formula  system  theory  remark  result
surface reaction TiBr4* + AlI2* → AlBrI2* + TiBr3* on the Al-terminated γ-TiAl(110) surface  -  harmonic transition-state theory on r2SCAN+rVV10//rev-vdW-DF2  the same calculation in rev-vdW-DF2 missed its lab check on barriers; the energy of spin polarization is rev-vdW-DF2's; the slab's lower magnetic state isn't used; further bonds break past the saddle  log10 of the forward rate constant in s⁻¹ at 200 °C, per site at unit coverages 9.4; log10 of the forward rate constant in s⁻¹ at 300 °C, per site at unit coverages 10.0; log10 of the forward rate constant in s⁻¹ at 400 °C, per site at unit coverages 10.4; common logarithm of the rate constant of the back reaction in s⁻¹ per site, at 300 °C and unit coverages 12.0
the gas-phase dissociation WSF2 → WF2 + S  -  PBE0-D3(BJ)//ωB97X-D3(BJ)  not checked against measurements; a ground state's spin is unsure  bond strength (BDE, 0 K) 5.42 eV
Al interstitial in a-ZrSiO4  charge +3, Fermi level at mid-gap, mean over cells' lowest sites  r2SCAN+rVV10 on r2SCAN geometries  not checked against measurements; a learned potential made the glass  solution energy referenced to bulk Al -4.26 eV; solution energy relative to an isolated Al atom -8.00 eV
amorphous InGaZnO4 with a low mass density of 5.24 g cm⁻³  Ga atom (neighbours O at 1.80, 1.82 and 1.90 Å; nearest metal Ga at 2.95 Å; 1.76 Å from the defect) with the most spin in its sphere at an O vacancy (charge +1; the missing O was bonded to 2 Ga and 1 Zn; nearest metals Ga at 1.8 Å, Ga at 1.8 Å, Zn at 2.2 Å, Ga at 3.2 Å and In at 3.4 Å)  HSE06 on r2SCAN geometries  not checked against measurements; a learned potential made the glass; this method's Ga and In couplings were 30 to 70% too small in two measured radicals; the isotropic part lacks core polarization; this form is never the stable one in HSE06  ⁶⁹Ga Fermi-contact hyperfine constant 850 MHz; ⁶⁹Ga hyperfine tensor principal component with the smallest absolute value 798 MHz; principal ⁶⁹Ga HFCC (middle in magnitude) 803 MHz; principal ⁶⁹Ga hyperfine coupling constant of largest magnitude 947 MHz
amorphous InGaZnO_x (In/Ga/Zn molar ratio 1/3/2)  O atom (bonded to 2 Ga and 1 Zn; 3.28 Å from the defect) at interstitial H (charge +1; as a hydroxyl; nearest metals Ga at 2.4 Å, In at 2.7 Å, In at 2.7 Å, Ga at 3.0 Å and Zn at 3.3 Å)  DFT-r2SCAN  not checked against measurements; a learned potential made the glass; without the cell's charged background, about 0.2 eV higher per unit of positive charge; with the core hole its sign may differ  initial-state O 1s core-level binding energy shift relative to the O average in the defect-free film 0.22 eV; initial-state O 1s core-level shift (CLS) from the same atom's binding energy in the pristine structure 0.11 eV
interstitial H near the Si(001)/Si3N4 interface  0.2 Å into the Si from interface 2, bonded to 1 N at charge +1, bonded to 1 Si at charge -1  HISS  one site in one model; shallow levels aren't counted; its depth differs with its charge  stable charge state throughout the Si band gap 1 e
three-coordinated Ge defect (2 × Ge, 1 × O neighbors) near the interface of Ge(001) with Al2O3  0.9 Å into the Ge from interface 1, the upper (001) face of Ge against Al2O3, total charge +1, reaction: Ge-H + H in a bond of the channel → bare Ge + H2  DFT-r2SCAN  one path at one site in one model; not checked against measurements  E_rel of the initial state (ref. neutral DB alone, H2(g) and one hole at the Ge VB edge) 0.79 eV; saddle-point energy measured from the separated neutral dangling bond, H2 in vacuum and a hole at the valence band maximum of germanium 1.69 eV
clean cobalt (0001) surface  reaction BuPO3H2 → C4H10O3P* + H* (by C-H scission; BuPO3H2 = butylphosphonic acid), 1.47 nm² cell  r2SCAN+rVV10  -  dTS(C–H) of the bond cleaved in the reaction 1.58 Å; minimum possible magnitude of the transition state's imaginary frequency 986 cm-1
amorphous InGaZnO_x (In/Ga/Zn molar ratio 3/1/2)  In atom (bonded to 6 O at 2.08 to 2.36 Å), defect-free, quenched sample 6  DFT-r2SCAN  such values missed their lab check, which had only other elements; a learned potential made the glass  ¹¹⁵In NQCC (C_Q) 204 MHz; asymmetry parameter of the nuclear quadrupole interaction 0.33
amorphous InGaZnO_x (In/Ga/Zn molar ratio 2/3/1)  O atom (bonded to 2 In and 2 Ga at 1.91 to 2.36 Å), defect-free, quenched sample 2  HSE06 on r2SCAN geometries  such values missed their lab check; a learned potential made the glass  ¹⁷O QCC (C_Q) 3.36 MHz
gaseous CrOF3⁻  triplet, anion of: trifluorooxochromium  ωB97X-D3(BJ)  -  zero-point energy correction 0.251 eV; lowest harmonic vibrational wavenumber 156 cm-1; max. harmonic vib. freq. 1057 cm-1
substitutional Al at the N site in an amorphous Al2O3 stack between TiN(001) electrodes with 5.2 extra O/nm²  2.1 Å from the electrode's outer plane at interface 1, at a site bonded to 5 Ti, 8.6×10¹³ per cm²  DFT-HSE06  one site in one model; the defect moves or rebonds away from this site; includes another atom's leaving its site  qB(Al), the net Bader charge 2.58 e
B-doped silica glass with B/Si = 4/15 (simulated as Si30B8O72)  reaction Si-O + HF → Si-F + H-O of one molecule with one Si-O bond, at one 1.63 Å bond picked as typical, with the attacked Si bonded to 4 O, and the leaving O to 2 Si at an angle of 126° to the bond  r2SCAN+rVV10  the glass is a bond-switching model  change in zero-point energy on forming the prereaction complex from the gas-phase molecule and the empty glass 0.07 eV; zero-point energy correction to the reaction energy (relative to the free gas and the empty glass) 0.10 eV
ZrO2 in the tetragonal P42/nmc structure with Al replacing 6.25% of the cations, charge-balanced by vacancies on 1.56% of the O sites  clamped to the polar phase's (001) plane at -3% biaxial strain, in its own lowest orientation, one quasi-random Zr30Al2O63 cell  r2SCAN+rVV10  not checked against measurements  mean electronic dielectric constant 4.96
wurtzite AlN  W_Al defect, charge +1, 2 unpaired electrons, no free-carrier scattering, 1e20 defects/cm³, averaged over directions  r2SCAN + T-matrix and Boltzmann transport  this method missed its lab check on dopants that give free carriers; the defect's scattering is probably a little low; leaves out scattering by the defect's spin or reorientation  phonon thermal conductivity at 200 K 133 W m-1 K-1; phonon thermal conductivity at 400 K 90.0 W m-1 K-1; phonon thermal conductivity at 600 K 67.5 W m-1 K-1
clean Si(001)-(2×1)  reaction H2O(g) → OH* + H* (dissociative adsorption) at neighbouring atoms of two dimers in one row (bare Ge and bare Ge), 2.36 nm² cell  transition-state theory on r2SCAN+rVV10  this method missed its lab check on barriers; a state with two lone dangling bonds may have a lower, spin-polarized form; the adsorbed state is at another site  log₁₀ of the first-order rate constant for reaction from the adsorbed state, in s⁻¹, at 400 °C 5.6; log₁₀ of the first-order rate constant for reaction from the adsorbed state, in s⁻¹, at 600 °C 7.2; log₁₀ of the first-order rate constant for reaction from the adsorbed state, in s⁻¹, at 800 °C 8.2; log₁₀ of the first-order rate constant for reaction from the adsorbed state, in s⁻¹, at 1000 °C 8.9